Computed values

Mo(CO)6 adspecies on the Si termination of Mo5Si3(110) by rev-vdW-DF2 => Mo-C bond length within the adsorbate 2.06 Å, C-O bond length within the adsorbate 1.15 Å